Simulation summary

Crystal & Symmetry & Case & Functional & Result \\
\hline
K$_4$ZnSeS$_2$ & P-1 & (001) surface & r2SCAN & E$_{vac}$ − E$_{VBM}$ 3.53 eV \\
Hf$_{24}$N$_{23}$ & P31m & wavelength: 633, thickness: 10 & r2SCAN & volume-normalized absorption cross-section of a small spherical particle in water, averaged over λ = 400–700 nm 35.8 μm² per μm³; volume-normalized absorption cross-section of a small spherical particle in water, averaged over λ = 700–1350 nm 3.4 μm² per μm³; average interband ε$_2$ from 800 to 2500 nm 59.5 \\
Be2ZnAs2 & P-4m2 & - & HSE06 & computed electronic band gap 0.00 eV \\
LiPo4Te3 & P3121 & - & r2SCAN+rVV10 & computed electronic band gap 0.00 eV \\
CdV$_4$O$_{11}$ & C2/m & - & r2SCAN & bulk modulus B$_0$ 39 GPa \\
Cs$_2$CdGeTe$_4$ & C2 & - & r2SCAN+rVV10 & pressure dependence of the mean index of refraction d⟨n⟩/dP 152.66 10⁻³ per GPa; stress-optical constant C$_{max}$ 123.25 per TPa; highest AO figure of merit for longitudinal acoustic waves 1091.3 10⁻¹⁵ s³/kg; maximum n⁷p²/(ρv) for Brillouin scattering 5719 10⁻⁹ m² s/kg \\
InSi$_4$P & C2 & - & r2SCAN & bulk modulus B$_0$ 70 GPa \\
CuAuBe$_2$ & Fm-3m & - & G0W0@r2SCAN & excited-electron lifetime at 2 eV from one-shot GW 12.6 fs; electron λ$_{inel}$ (2 eV, G₀W₀) 16.4 nm; electron λ$_{inel}$ (5 eV, G₀W₀) 3.6 nm; G0W0 hole lifetime at 2 eV 10.6 fs; G0W0 hole inelastic mean free path at 2 eV 7.3 nm \\
ZnBeTe$_2$ & P-4m2 & temperature: 300 & Boltzmann equation in PET-MAD, on a structure that the potential relaxed and DFT didn't & coherence fraction κ$_C$/κ$_L$ at 300 K (MLIP, BTE) 0.20 %; 4ph share of the total scattering rate of heat-carrying phonons at 300 K (phonon BTE with an ML potential) 11.8 %; phonon mean free path at 50% cumulative lattice thermal conductivity at 300 K (BTE, machine-learning potential) 168.3 nm; lattice thermal conductivity along the a axis at 300 K from the Boltzmann transport equation with a machine learning interatomic potential 23.66 W/m-K; κ$_{ph}$,b (300 K, MLIP + BTE) 23.66 W/m-K; phonon thermal conductivity along the c axis at 300 K from the BTE with an ML potential 20.92 W/m-K \\
MgHf3CN3 & Pm-3m & - & r2SCAN & ρ$_{calc}$ 11.04 g/cm³; energy above the lowest-energy combination of other phases -22 meV per atom; E$_{coh}$ 6.99 eV atom⁻¹; electronic DOS g(E$_F$) 0.11 per eV per atom \\
FeCo$_2$Si$_6$ & P-3m1 & double counting: fixed, kelvin: 600, wavelength: 555 & r2SCAN+DMFT at 600 K with a fixed double counting & PM-phase bandgap E$_g$ in the DMFT calculation of optical spectra 0.0 eV; reflectance at a wavelength of 555 nm from dynamical mean-field theory 32 %; light transmittance τ$_v$ (metal film, thickness 10 nm, DMFT) 54 % \\
PtBe5 & F-43m & - & r2SCAN & mean atomic volume 8.8 Å^3/atom \\